Simulation summary

Calculations on the (0001) surface of Zr5CdBi3 in P63/mcm with r²SCAN yield a surface energy per unit area of 1.27 J/m².
Calculations on a (10-14) slab of sodium bismuth sulfide NaBiS2 in No. 166 with r2SCAN+rVV10 yield a surface energy per unit area of 0.40 J/m².
With RPBE, we obtain for the (201) surface of Sc3TaN4 in Cmmm (remark: on (201), next to N and Ta) a dissociative adsorption barrier of gas-phase H2 (RPBE) of 0.796 eV, a RPBE transition-state energy for H2 dissociation of 0.80 eV and a final-state energy EFS for H2 dissociation (adjacent fragments, RPBE) of 0.40 eV.
Calculations on Ge4Se3S in No. 31 (start: r²SCAN) with G0W0@r2SCAN yield a min. Eg^dir (G0W0, r2SCAN start) of 1.16 eV and a difference between the direct and fundamental band gaps (G0W0 from r2SCAN) of 0.00 eV.